Calculated properties

We ran PBEsol on rescaled r2SCAN geometries on the Al-P pair (Al on Cu's site and P on Cu's site) in Cu (space group Fm-3m) (108-site supercell, 2.71 Å apart, on lattice sites 2.53 Å apart, sharing 4 host neighbours) (remark: the same calculation in r2SCAN missed its lab check on indium's pairs in Cu and Ag) and found that its binding energy of the complex (positive if association is favoured) is -0.120 eV.